{"formula": "paired Y_Hf and V_O at the 180° DW on (010) in o-HfO2 (Pca2_1)", "case": "wall conserving the tetragonal pattern and polar-layer registry, q = +1 complex involving a 3-coordinate O site, at (0, 0, 0) and (0.25, -0.25, -0.25) in the paraelectric parent cell, one per 53 Å² of wall", "xc": "HSE06 on r2SCAN+rVV10 geometries", "remark": "not checked against measurements; uncorrected for its images' field, which can attract the wall; the defect changes its form as the wall passes", "magnitude of the defect energy difference between the two domains [eV]": 0.073}
{"formula": "vacancy on the O sublattice at the 180° ferroelectric domain wall on (100) in polar orthorhombic (Pca2₁) HfO2", "case": "with the tetragonal pattern reversed and the polar layers in register, charge 0, defect at (0.25, 0.75, 0.25) of the non-polar parent's cell, 3-fold O site, one defect per 51 Å² of wall", "xc": "PBEsol on r2SCAN+rVV10 geometries", "remark": "not checked against measurements", "magnitude of the defect energy difference between the two domains [eV]": 0.000}
{"formula": "proton sitting on O at the 180° domain wall parallel to (100) in the polar orthorhombic Pca2₁ phase of HfO2", "case": "3-coordinate O site, defect at (0.25, 0.75, 0.25) of the nonpolar prototype cell, charge state +1, one per 51 Å² of a wall that preserves the tetragonal pattern and polar-layer registry", "xc": "PBEsol on r2SCAN+rVV10 geometries", "remark": "not checked against measurements; uncorrected for its images' field, which can attract the wall", "magnitude of the defect energy difference between the two domains [eV]": 0.005}
{"formula": "Hf dopant on the Zr site at the 180° (100) domain wall in orthorhombic Pca2_1 ZrO2", "case": "wall without tetragonal-mode reversal or polar-layer shift, one q = 0 defect per 51 Å² of wall, located at (0, 0, 0) in the non-polar parent cell", "xc": "LDA on r2SCAN+rVV10 geometries", "remark": "not checked against measurements", "magnitude of the defect energy difference between the two domains [eV]": 0.000}
{"formula": "N in place of O at the 180° domain wall on (010) in polar orthorhombic (Pca21) Hf0.5Zr0.5O2", "case": "with the tetragonal pattern kept and the polar layers in register, cations ordered in planes that alternate along c, charge -1, defect at (0.25, 0.75, 0.25) of the non-polar parent's cell, 3-fold O site, one defect per 53 Å² of wall", "xc": "HSE06 on r2SCAN+rVV10 geometries", "remark": "not checked against measurements; uncorrected for its images' field, which can attract the wall", "magnitude of the defect energy difference between the two domains [eV]": 0.026}
{"formula": "Y in place of Zr paired with a vacancy of O at the 180° domain wall on (100) in polar orthorhombic (Pca21) ZrO2", "case": "with the tetragonal pattern reversed and the polar layers in register, charge +1, defect at (0, 0, 0) and (0.25, -0.25, 0.25) of the non-polar parent's cell, 3-fold O site, one defect per 51 Å² of wall", "xc": "r2SCAN on r2SCAN+rVV10 geometries", "remark": "not checked against measurements; the defect changes its form as the wall passes; uncorrected for its images' field, which can attract the wall", "magnitude of the defect energy difference between the two domains [eV]": 0.002}
{"formula": "Ce replacing a host Hf atom at the head-to-tail 90° domain wall lying in the (011) plane of orthorhombic HfO2 (Pca2_1, No. 29)", "case": "one defect of charge 0 per 74 Å² of twin boundary, at (0, 0, 0) in the nonpolar parent cell, b and c swapped across the boundary by (a,c,b)", "xc": "PBEsol on r2SCAN+rVV10 geometries", "remark": "not checked against measurements", "magnitude of the defect energy difference between the two domains [eV]": 0.001}
{"formula": "H in place of O at the 180° domain wall on (100) in polar orthorhombic (Pca21) Hf0.5Zr0.5O2", "case": "with the tetragonal pattern reversed and the polar layers in register, cations ordered in planes that alternate along c, charge +1, defect at (0.25, 0.75, 0.25) of the non-polar parent's cell, 3-fold O site, one defect per 51 Å² of wall", "xc": "r2SCAN on r2SCAN+rVV10 geometries", "remark": "not checked against measurements; the two domains differ here, though by symmetry they shouldn't; uncorrected for its images' field, which can attract the wall", "magnitude of the defect energy difference between the two domains [eV]": 0.038}
{"formula": "La_Al at the 180° domain wall parallel to (11-20) in hexagonal wurtzite AlN", "case": "inversion boundary with armchair structure, defects carrying charge 0, one in each 107 Å² of the wall plane", "xc": "LDA on r2SCAN+rVV10 geometries", "remark": "not checked against measurements", "magnitude of the defect energy difference between the two domains [eV]": 0.000}
{"formula": "paired Al_Zr and V_O at the 180° DW on (100) in o-ZrO2 (Pca2_1)", "case": "with the tetragonal pattern reversed and the polar layers in register, charge +1, defect at (0, 0, 0) and (0.25, -0.25, 0.25) of the non-polar parent's cell, 3-fold O site, one defect per 51 Å² of wall", "xc": "HSE06 on r2SCAN+rVV10 geometries", "remark": "not checked against measurements; the defect changes its form as the wall passes; uncorrected for its images' field, which can attract the wall", "magnitude of the defect energy difference between the two domains [eV]": 0.007}
{"formula": "paired Y_Hf and V_O at the 180° DW on (100) in o-Hf0.5Zr0.5O2 (Pca2_1)", "case": "wall reversing the tetragonal pattern but preserving polar-layer alignment, cations ordered in alternating c planes, one defect pair per 51 Å² of wall, overall charge +1, nonpolar parent-cell positions (0, 0, 0) and (0.25, -0.25, -0.25), oxygen site with 3-fold coordination", "xc": "HSE06 on r2SCAN+rVV10 geometries", "remark": "not checked against measurements; the defect changes its form as the wall passes; uncorrected for its images' field, which can attract the wall", "magnitude of the defect energy difference between the two domains [eV]": 0.131}
{"formula": "Ta in place of Hf at the 180° domain wall on (100) in polar orthorhombic (Pca21) HfO2", "case": "with the tetragonal pattern kept and the polar layers in register, charge +1, defect at (0, 0, 0) of the non-polar parent's cell, one defect per 51 Å² of wall", "xc": "HSE06 on r2SCAN+rVV10 geometries", "remark": "not checked against measurements; uncorrected for its images' field, which can attract the wall", "magnitude of the defect energy difference between the two domains [eV]": 0.005}
{"formula": "La in place of Hf paired with a vacancy of O at the 180° domain wall on (100) in polar orthorhombic (Pca21) HfO2", "case": "with the tetragonal pattern kept and the polar layers in register, charge +1, defect at (0, 0, 0) and (0.25, -0.25, 0.25) of the non-polar parent's cell, 3-fold O site, one defect per 51 Å² of wall", "xc": "r2SCAN on r2SCAN+rVV10 geometries", "remark": "not checked against measurements; the defect changes its form as the wall passes; the defect's form is only metastable; uncorrected for its images' field, which can attract the wall", "magnitude of the defect energy difference between the two domains [eV]": 0.479}
{"formula": "a vacancy of O at the 180° domain wall on (100) in polar orthorhombic (Pca21) Hf0.5Zr0.5O2", "case": "with the tetragonal pattern reversed and the polar layers in register, cations ordered in planes that alternate along c, charge 0, defect at (0.25, 0.75, 0.25) of the non-polar parent's cell, 3-fold O site, one defect per 51 Å² of wall", "xc": "HSE06 on r2SCAN+rVV10 geometries", "remark": "not checked against measurements; the two domains differ here, though by symmetry they shouldn't", "magnitude of the defect energy difference between the two domains [eV]": 0.039}
{"formula": "Al in place of Hf paired with a vacancy of O at the 180° domain wall on (010) in polar orthorhombic (Pca21) Hf0.5Zr0.5O2", "case": "with the tetragonal pattern kept and the polar layers in register, cations ordered in planes that alternate along c, charge +1, defect at (0, 0, 0) and (-0.25, -0.25, 0.25) of the non-polar parent's cell, 3-fold O site, one defect per 53 Å² of wall", "xc": "r2SCAN on r2SCAN+rVV10 geometries", "remark": "not checked against measurements; uncorrected for its images' field, which can attract the wall", "magnitude of the defect energy difference between the two domains [eV]": 0.132}
{"formula": "Al in place of Hf paired with a vacancy of O at the 180° domain wall on (010) in polar orthorhombic (Pca21) HfO2", "case": "with the tetragonal pattern kept and the polar layers in register, charge +1, defect at (0, 0, 0) and (-0.25, -0.25, 0.25) of the non-polar parent's cell, 3-fold O site, one defect per 53 Å² of wall", "xc": "LDA on r2SCAN+rVV10 geometries", "remark": "not checked against measurements; uncorrected for its images' field, which can attract the wall", "magnitude of the defect energy difference between the two domains [eV]": 0.037}
{"formula": "Gd dopant on the Hf site at the 180° (100) domain wall in orthorhombic Pca2_1 HfO2", "case": "wall without tetragonal-mode reversal or polar-layer shift, one q = -1 defect per 51 Å² of wall, located at (0, 0, 0) in the non-polar parent cell", "xc": "LDA on r2SCAN+rVV10 geometries", "remark": "not checked against measurements; uncorrected for its images' field, which can attract the wall", "magnitude of the defect energy difference between the two domains [eV]": 0.004}
{"formula": "paired La_Hf and V_O at the 180° DW on (100) in o-Hf0.5Zr0.5O2 (Pca2_1)", "case": "wall reversing the tetragonal pattern but preserving polar-layer alignment, cations ordered in alternating c planes, one defect pair per 51 Å² of wall, overall charge +1, nonpolar parent-cell positions (0, 0, 0) and (-0.25, -0.25, -0.25), oxygen site with 3-fold coordination", "xc": "PBEsol on r2SCAN+rVV10 geometries", "remark": "not checked against measurements; the defect changes its form as the wall passes; uncorrected for its images' field, which can attract the wall", "magnitude of the defect energy difference between the two domains [eV]": 1.414}
{"formula": "Mg in place of Al at the 180° domain wall on (21-30) in wurtzite AlN", "case": "an IDB* with a kink every 2½ cells, whose step moves those kinks, at -2% biaxial strain across the polar axis, charge -1, one defect per 81 Å² of wall", "xc": "r2SCAN on r2SCAN+rVV10 geometries", "remark": "not checked against measurements; uncorrected for its images' field, which can attract the wall", "magnitude of the defect energy difference between the two domains [eV]": 0.000}
{"formula": "Si in place of Hf at the head-to-tail 90° domain wall on (011) in polar orthorhombic (Pca21) HfO2", "case": "a twin that exchanges b and c, by the operation (a,c,b), charge 0, defect at (0, 0, 0) of the non-polar parent's cell, one defect per 74 Å² of wall", "xc": "r2SCAN on r2SCAN+rVV10 geometries", "remark": "not checked against measurements", "magnitude of the defect energy difference between the two domains [eV]": 0.001}
{"formula": "Gd in place of Hf at the 180° domain wall on (100) in polar orthorhombic (Pca21) Hf0.5Zr0.5O2", "case": "with the tetragonal pattern kept and the polar layers in register, cations ordered in planes that alternate along c, charge -1, defect at (0, 0, 0) of the non-polar parent's cell, one defect per 51 Å² of wall", "xc": "HSE06 on r2SCAN+rVV10 geometries", "remark": "not checked against measurements; the two domains differ here, though by symmetry they shouldn't; uncorrected for its images' field, which can attract the wall", "magnitude of the defect energy difference between the two domains [eV]": 0.026}